Simulation summary

1. quartz (SiO2) (P3221, No. 154), Cd substituting for Si, charge +1, spin 3/2, about C1 symmetry, nucleus: Cd with 5 O at 2.02 to 2.49 Å, part of the defect, 3.08 Å from the atom with the most spin: hybrid DFT (HSE06) (remark: a lower, rearranged state exists; the isotropic part lacks core polarization) isotropic ¹¹¹Cd hyperfine coupling a 44.4 MHz, axial ¹¹¹Cd hyperfine coupling b (A∥ = a + 2b) 1.66 MHz